First-principles data

rhombohedral TaCu [R-3m] (+0.75% equibiaxial strain in (0001)) was studied in ADP (force field) (remark: doubtful: it relaxed to a cell whose proportions differ from the given one's by over 8%), where its energy relative to the unstrained structure equals 1.114 meV atom⁻¹ and its ⟨σ∥⟩ (tension positive) equals 1.475 GPa.
tetragonal WSe3 [P-421m] (-0.8% equibiaxial strain in (001)) was studied in PBE+D3(BJ), where its energy relative to the unstrained structure equals 0.335 meV atom⁻¹ and its ⟨σ∥⟩ (tension positive) equals -0.171 GPa.
Within SevenNet-l3i5 (machine-learned potential), rhombohedral SiC [R-3m] (uniaxial strain ∥ [11-20]: -0.8%) is found to have an energy relative to the unstrained structure of 0.634 meV atom⁻¹ and a uniaxial stress σ (positive in tension) of -2.224 GPa.
Within SevenNet-0 (machine-learned potential), tetragonal SrHfZn2 [P4/mmm] (uniaxial strain ∥ [001]: -1%) is found to have an energy relative to the unstrained structure of 0.278 meV atom⁻¹ and a uniaxial stress σ (positive in tension) of -0.378 GPa.
Within SevenNet-l3i5 (machine-learned potential), rhombohedral Mg2Ni3Ga [R-3m] (uniaxial strain ∥ [1-100]: +1.5%) is found to have an energy relative to the unstrained structure of 1.139 meV atom⁻¹ and a uniaxial stress σ (positive in tension) of 1.740 GPa.
Within DFT (PBE), La2SSe2 [P-6m2] (-1.5% biaxial strain in the (10-10) plane, other dimensions held) is found to have an energy relative to the unstrained structure of 5.456 meV atom⁻¹ and a ⟨σ∥⟩ (tension positive) of -1.660 GPa.
cubic K2PtH6 [Fm-3m] (+1.2% equibiaxial strain in (110)) was studied in DFT (PBE), where its energy relative to the unstrained structure equals -0.031 meV atom⁻¹ and its ⟨σ∥⟩ (tension positive) equals 0.373 GPa.
Within rev-vdW-DF2, tetragonal SnPbSeTe [P4/mmm] (uniaxial strain ∥ [001]: +3%) is found to have an energy relative to the unstrained structure of 8.884 meV atom⁻¹ and a uniaxial stress σ (positive in tension) of 2.769 GPa.
CuPt-ordered InGaAs2 [R3m] (+3% equibiaxial strain in (0001)) was studied in DFT (PBE), where its energy relative to the unstrained structure equals 16.32 meV atom⁻¹ and its ⟨σ∥⟩ (tension positive) equals 3.061 GPa.
tetragonal Ba2TiSnO6 [P4/mmm] (+1.5% equibiaxial strain in (001)) was studied in PET-OMat-S (machine-learned potential), where its energy relative to the unstrained structure equals 5.342 meV atom⁻¹ and its ⟨σ∥⟩ (tension positive) equals 3.998 GPa.
Within PET-OMat-S+D3(BJ) (machine-learned potential), a sheet of CaH4ZnO4 (-1% biaxial strain in its plane) is found to have an energy relative to the unstrained structure of 0.914 meV atom⁻¹ and an average in-plane stress (tensile positive) of -0.742 N/m.
Within Stillinger-Weber (force field), orthorhombic HgZn4Se4Te [Imm2] ((001)-plane biaxial strain: +2.4%, cell clamped out of plane) is found to have an energy relative to the unstrained structure of 13.43 meV atom⁻¹ and a ⟨σ∥⟩ (tension positive) of 3.390 GPa.